Calculated properties

DFT-r2SCAN predicts that phosphorus in place of silicon close to where SiO2 meets the polar surfaces of the 4H polytype of SiC (4H-SiC(0001) Si-face/SiO2, interface no. 1, 5.8 Å on the semiconductor side) (remark: one site in one model; shallow levels aren't counted) has an energetically favored charge state across the whole 4H-SiC bandgap of 1 e.